Simulation summary

DFT (r2SCAN) predicts that an O atom (bonded to 2 Ga and 2 Zn; to 2 Ga and 1 Zn without the defect; 3.35 Å from the defect) at interstitial H (charge -1; as a hydroxyl; nearest metals Ga at 2.4 Å, Ga at 2.4 Å, Zn at 2.6 Å, Zn at 3.1 Å and Zn at 3.1 Å) in glassy InGaZnO4 (remark: not checked against measurements; a learned potential made the glass; metals trap two of the electrons, and in HSE06 such forms are almost never as stable as charge +1; includes a lasting rearrangement of the glass; without the cell's charged background, about 0.2 eV higher per unit of positive charge; with the core hole its sign may differ) has an initial-state chemical shift of the O 1s binding energy from its mean in the defect-free film of -0.39 eV and an initial-state O 1s core-level shift (CLS) from the same atom's binding energy in the pristine structure of -0.86 eV.
DFT (r2SCAN) gives wurtzite AlN with Ga on 16.7% of the cation sites and Y on 16.7% of the cation sites (stress-free, one quasi-random Al32Ga8Y8N48 cell, single domain) (remark: the same calculation in r2SCAN+rVV10 missed its lab check) a piezoelectric charge coefficient (d33) of 8.2 pm/V, a piezoelectric charge coefficient (d31) of -3.5 pm/V, a piezoelectric charge coefficient (d15) of -4.1 pm/V and an effective thin-film piezoelectric constant d33,f, clamped in plane, along c of 5.52 pm/V.
ωB97M-V//ωB97X-D3(BJ) gives the gas-phase dissociative ionization e⁻ + HfH3 → HfH2 + H⁺ + 2 e⁻ (remark: not checked against measurements; spin-contaminated) a thermodynamic threshold energy at 0 K of 16.59 eV.
ωB97X-D3(BJ) predicts that the gas-phase protolysis RhCl(CO)2 + CH3OH → Rh(CH3O)(CO)2 + HCl has a ΔS_r(T = 298 K, P = 1 bar) of -9.4 J/(mol K) and a ΣZPE(products) − ΣZPE(reactants) of -11.1 kJ/mol.
r²SCAN+rVV10 gives ZnO(10-10)-supported W_6 (clean surface, wurtzite phase) (no chemical reaction with the support) (remark: this method missed its lab check; a larger cell may hold a lower, longer shape; rests on an intact structure that is metastable against reacting with the surface; the flat form isn't level) an energy of the heaped or upright form less the flat-lying form of -0.76 eV.
r²SCAN-D4//ωB97X-D3(BJ) predicts that the gas-phase dissociative ionization e⁻ + BCl3(NCMe) → BCl2(NCMe)⁺ + Cl + 2 e⁻ (NCMe: acetonitrile) (remark: not checked against measurements) has a thermodynamic threshold energy at 0 K of 9.96 eV.
transition-state theory on HSE06-D3(BJ)//r²SCAN+rVV10 predicts that the reaction O-H* + Hf(NEtMe)4 → O-Hf(NEtMe)3* + HNEtMe (Hf(NEtMe)4 = tetrakis(ethylmethylamido)hafnium) at a full inhibitor layer of butanethiol (bound by BuSH + OH* → C4H9S* + H2O; 3.3 per nm²) on amorphous HfO2 with 6.7 OH per nm² (1.19 nm² cell, gas at 10 Pa) (remark: not checked against measurements; from a constrained structure, not a true saddle; one patch of a glass that a learned potential made; with estimated vibrations) has a log10 of the first-order rate constant for reaction of the adsorbed species, in s⁻¹, at 250 °C of -4.5.
r²SCAN + Boltzmann transport with a constant relaxation time predicts that orthorhombic PdGe (at the r2SCAN equilibrium geometry, lattice constants ordered b < a < c) (remark: this method missed its lab check on Hall coefficients for a constant mean free path; a component's sign depends on the scattering that is assumed) has a low-field Hall coefficient R_0 for H ∥ a at T = 295 K of -0.300 ×10⁻¹⁰ m³/C, a 295 K ordinary Hall coeff. (low field, B along b, − for electrons, + for holes) of -2.60 ×10⁻¹⁰ m³/C, an ordinary weak-field Hall coefficient at 295 K with the field along the c axis (negative for electron-like carriers) of 0.507 ×10⁻¹⁰ m³/C and an ordinary ⟨R_H⟩ (295 K, B → 0, orientation average) of -0.797 ×10⁻¹⁰ m³/C.
ωB97M-V//ωB97X-D3(BJ) predicts that the gas-phase dissociative ionization e⁻ + HiPr-amd → CH3CHNC(CH3)NHCH(CH3)2 + CH3⁺ + 2 e⁻ (parent molecule: N,N'-diisopropylacetamidine) has a thermodynamic threshold energy at 0 K of 12.92 eV.
DFT (r2SCAN) predicts that substitutional Cl on the O site in the TiN(001)/m-ZrO2(010)/TiN(001) MIM stack, O-rich by 5.5 per nm² (interface 1, 2.1 Å from the electrode's outermost plane, site bonded to 1 Ti and 2 Zr, 9.2×10¹³ /cm²) (remark: one site in one model; not checked against measurements) has a defect formation energy for electrons exchanged with the electrode Fermi level, with respect to Cl2 and O2 molecules of 3.18 eV.
B2GP-PLYP-D3(BJ)//ωB97X-D3(BJ) predicts that the gas-phase dissociative ionization e⁻ + MoCl3(PMe3)2 → MoCl2(PMe3)2⁺ + Cl + 2 e⁻ (remark: not checked against measurements; a ground state's spin is unsure) has a thermodynamic threshold energy at 0 K of 9.54 eV.
CCSD(T)//ωB97X-D3(BJ) gives cleavage of the CF3–CF2 bond in gas-phase C2F5 (parent molecule: pentafluoroethyl radical) (remark: not checked against measurements) a D_0 of 2.37 eV.